At the ωB97X-D3(BJ) level, an intermediate in the gas-phase ligand-exchange reaction NbI5 + BCl3 → NbClI4 + BCl2I (singlet state, after bond formation but before bond cleavage) shows a r_Nb–I (bond cleaved in the reaction) of 2.85 Å, a Mayer bond order of the reaction's scissile Nb–I bond of 0.77, a r_B–Cl (bond cleaved in the reaction) of 1.91 Å, a Mayer bond order of the reaction's scissile B–Cl bond of 0.85, a d(Nb–Cl) for the bond formed by the reaction of 2.64 Å and a Mayer bond index of the Nb-Cl bond that the reaction creates of 0.54.